Simulation summary

With r2SCAN+SOC, we obtain for Ti substituting for Ta (site 2 of 2) in Ta3Nb4C7 (R-3m) (16.7% Ti) an average DOS within approximately ±0.4 eV of the Fermi level of 0.327 states/eV per atom. With WC, we obtain for Ta4Mo3Ir (Pmmm) an average DOS within approximately ±0.4 eV of the Fermi level of 0.556 states/eV per atom. With r2SCAN+rVV10, we obtain for ZrSnTe10 (Amm2) an average DOS within approximately ±0.4 eV of the Fermi level of 0.355 states/eV per atom. With PBEsol, we obtain for Pb_Sb (5-fold site) in La2ZrRh4Sb3 (P-4m2) (1 out of 9) (remark: doubtful: it relaxed to a cell whose proportions differ from the given one's by over 8%) an average DOS within approximately ±0.4 eV of the Fermi level of 0.716 states/eV per atom. With HSE06, we obtain for Fe_Co (next to 2 Co, 4 Cr and 6 Hf) in HfCrCo (Amm2) (1 out of 12) an average DOS within approximately ±0.4 eV of the Fermi level of 0.581 states/eV per atom. With HSE06, we obtain for Hf_Zr in ZrCoSi (Pnma) (1 out of 8) an average DOS within approximately ±0.4 eV of the Fermi level of 0.456 states/eV per atom. Calculations on Ta3Si5C8 (P3m1) with PBEsol yield an average DOS within approximately ±0.4 eV of the Fermi level of 0.312 states/eV per atom. With PBEsol, we obtain for ordered Sn0.25Ge0.625Si0.125 (Pm) an average DOS within approximately ±0.4 eV of the Fermi level of 0.085 states/eV per atom.